Computed values

## a-InGaZnO4, O atom (bonded to 1 In, 1 Ga and 1 Zn; 3.10 Å from the defect) at an O vacancy (charge 0; the missing O was bonded to 1 In and 2 Ga; nearest metals Ga at 1.9 Å, In at 2.2 Å, Ga at 3.0 Å, In at 3.0 Å and Zn at 3.5 Å)
LAK on r²SCAN geometries results
remark: such values missed their lab check; a learned potential made the glass; includes a lasting rearrangement of the glass
quadrupole coupling C_Q of ¹⁷O: 4.94 MHz